First-principles data

Q: What does HSE06-D3(BJ)//r2SCAN+rVV10 with a CCSD(T) cluster correction give for the etch step (*N)SiF3 + HF(g) → *NH + SiF4(g) (HF breaking the last Si-N back bond, with a neighbouring group of the surface as the proton's relay; once the site has reacted with 2 HF; the site also has a dative bond to *NH2) on β-Si3N4(10-10) with 4.5 NH2 and 4.5 NH per nm² (1.32 nm² cell) (remark: not checked against measurements)?
A: The E_ads of the reactant (negative if bound) is -0.75 eV, the ΔE_rxn with reactants and products at infinite separation is -0.44 eV, the adsorbed product complex energy with respect to the isolated reactants is -0.84 eV and the desorption energy of the gas-phase product is 0.41 eV.

Q: What does r2SCAN+rVV10 give for the etch step (*O)SiF3 + CF4(g) → *OCF3 + SiF4(g) (CF4 breaking the last Si-O back bond; once the site has reacted with 1 HF) on α-quartz SiO2(0001) with 9.7 F per nm² (1.44 nm² cell) (remark: not checked against measurements)?
A: The E_ads of the reactant (negative if bound) is -0.22 eV, the ΔE_rxn with reactants and products at infinite separation is 0.11 eV, the adsorbed product complex energy with respect to the isolated reactants is -0.13 eV and the desorption energy of the gas-phase product is 0.25 eV.

Q: What does RPBE//r2SCAN+rVV10 give for the ligand transfer F* + AlCl(CH3)2 → CH3* + AlFCl(CH3), which hands CH3 to a top Al atom (originally bonded to 2 O and 2 F; already with 1 CH3 in place of as many F) on fluorinated (0001)-oriented alpha-phase Al2O3, fluorine areal density 10.2×10¹⁴ cm⁻² (1.37 nm² cell) (remark: not checked against measurements; the starting surface has a lower form)?
A: The reactant adsorption energy before reaction (negative means binding) is -0.65 eV and the final-state energy before desorption, relative to the separated reactants is 1.02 eV.

Q: What does HSE06-D3(BJ)//r2SCAN+rVV10 give for the reaction BH3(g) + Cl* → BH2* + HCl(g) (exchange with a surface group; the two bonds swap partners) at a surface Ge atom on Cl-passivated Ge(111) (1.25 nm² cell) (remark: not checked against measurements)?
A: The reactant adsorption energy (negative if bound) is -0.27 eV, the energy of the separated products relative to the separated reactants is 0.29 eV, the product-complex energy relative to the separated reactants (products adsorbed, not yet desorbed) is 0.13 eV and the desorption energy of the gaseous product is 0.17 eV.

Task: estimate the RPBE//r2SCAN+rVV10 result for the reaction Zn(C2H5)2(g) → ZnC2H5* + C2H5* (dissociative adsorption; ZnC2H5 goes to the In rest atom and C2H5 to the In adatom) at an adatom and the nearest rest atom (bare In and bare In) on 2×2 In adatom structure of clean InN(0001) (1.30 nm² cell) (remark: not checked against measurements; an electron probably moves on adsorption; its electronic state is in doubt; the surface has already gained unpaired spins).
Answer: reactant adsorption energy (negative if bound) 0.19 eV

Task: estimate the rev-vdW-DF2//r2SCAN+rVV10 result for the reaction N-H* + Hf(NEtMe)4 → N-Hf(NEtMe)3* + HNEtMe (first ligand exchange) on TiN(111), with a full layer of NH in the places of the next N (0.93 nm² cell) (remark: not checked against measurements).
Answer: reactant adsorption energy (negative if bound) -1.04 eV, energy of the separated products relative to the separated reactants -0.62 eV, reaction energy at the most stable site found, from separated reactants to separated products -1.41 eV and product-complex energy relative to the separated reactants (products adsorbed, not yet desorbed) 0.05 eV

Task: estimate the HSE06-D3(BJ)//r2SCAN+rVV10 with a CCSD(T) cluster correction result for the reaction Si-H* + SiH2(NMe2)2 → Si-SiH2(NMe2)* + HNMe2 (ligand exchange on a hydrogen-ended surface) on Si(100)-(2×1), with one H on each dimer atom (1.18 nm² cell) (remark: not checked against measurements).
Answer: E_ads before reaction (negative = bound) -0.62 eV and reaction energy with reactants and products at infinite separation 0.21 eV

Task: estimate the HSE06-D3(BJ)//r2SCAN+rVV10 result for the reaction O-H* + InMe3 → O-InMe2* + CH4 (first ligand exchange) on monoclinic ZrO2(-111), hydroxylated with 2.3 nm⁻² terminal OH, 2.3 nm⁻² bridging OH and 2.3 nm⁻² H2O (1.33 nm² cell) (remark: not checked against measurements; other bonds change too).
Answer: reactant adsorption energy (negative if bound) -1.17 eV

Task: estimate the HSE06-D3(BJ)//r2SCAN+rVV10 result for the ligand transfer F* + SiFCl3 → Cl* + SiF2Cl2, which hands Cl to a top La atom (originally bonded to 9 F) on LaF3(0001) (1.33 nm² cell) (remark: not checked against measurements; other bonds change too).
Answer: reactant adsorption energy before reaction (negative means binding) -0.85 eV, ΔE (separated reactants → separated products) -0.76 eV, final-state energy before desorption, relative to the separated reactants -1.26 eV and product desorption energy 0.50 eV

Q: What does r2SCAN+rVV10 give for the reaction H2(g) + CH3* → H* + CH4(g) (exchange with a surface group; the molecule's H atom bonds to the surface group's C atom, and the rest of the molecule stays on the surface) at a surface In atom on otherwise clean (110)-oriented InP surface (a neighbouring P bears H, 1.47 nm² cell) (remark: not checked against measurements)?
A: The reactant adsorption energy (negative if bound) is -0.10 eV, the energy of the separated products relative to the separated reactants is -0.10 eV, the product-complex energy relative to the separated reactants (products adsorbed, not yet desorbed) is -0.35 eV and the desorption energy of the gaseous product is 0.25 eV.

Q: What does rev-vdW-DF2//r2SCAN+rVV10 give for the reaction SiH2Cl2(g) → SiHCl2* + H* (dissociative adsorption; SiHCl2 goes to the Ge atom and H to the Ga atom) at the two atoms of one dimer (bare Ge and bare Ga) on clean Ge(001)-2×1 (2.56 nm² cell) (remark: not checked against measurements)?
A: The reactant adsorption energy (negative if bound) is -0.48 eV and the reaction energy ΔE, separated reactants → product is -0.88 eV.

Q: What does RPBE//r2SCAN+rVV10 give for the reaction GeH4(g) → GeH3* + H* (dissociative adsorption; GeH3 goes to the Al adatom and H to the N rest atom) at an adatom and the nearest rest atom (bare Al and bare N) on clean AlN(000-1)-2×2 with Al adatoms (1.00 nm² cell) (remark: not checked against measurements)?
A: The reactant adsorption energy (negative if bound) is -0.16 eV and the energy change from the separated reactants to the product, at the best site located is -2.54 eV.

Q: What does ωB97M-V//r2SCAN+rVV10 give for the reaction O-H* + Zr(NEtMe)4 → O-Zr(NEtMe)3* + HNEtMe (first ligand exchange) on hydroxylated (0001) slab of hexagonal La2O3 bearing 10.0 OH per square nanometer of surface (1.20 nm² cell) (remark: not checked against measurements)?
A: The reactant adsorption energy (negative if bound) is -2.07 eV, the energy of the separated products relative to the separated reactants is -2.43 eV, the reaction energy at the most stable site found, from separated reactants to separated products is -2.57 eV and the product-complex energy relative to the separated reactants (products adsorbed, not yet desorbed) is -2.25 eV.

Q: What does rev-vdW-DF2//r2SCAN+rVV10 give for the reaction NH3(g) + CH3* → NH2* + CH4(g) (exchange with a surface group; the molecule's H atom bonds to the surface group's C atom, and the rest of the molecule stays on the surface) at a surface Ga atom on otherwise clean (10-10)-oriented GaN surface (a neighbouring N bears H, 1.32 nm² cell) (remark: not checked against measurements)?
A: The reactant adsorption energy (negative if bound) is -1.52 eV, the energy of the separated products relative to the separated reactants is -0.41 eV, the product-complex energy relative to the separated reactants (products adsorbed, not yet desorbed) is -0.62 eV and the desorption energy of the gaseous product is 0.21 eV.

Task: estimate the rev-vdW-DF2//r2SCAN+rVV10 result for the etch step *HfF + HF(g) → *HfF-F + H (on 1 O), where F is shared with Hf (HF splitting its H-F bond; once the site has reacted with 1 HF) on pristine monoclinic HfO2(-111) (1.31 nm² cell) (remark: not checked against measurements).
Answer: reactant adsorption energy before reaction (negative means binding) -1.11 eV and ΔE_rxn (separated reactants → product) -1.24 eV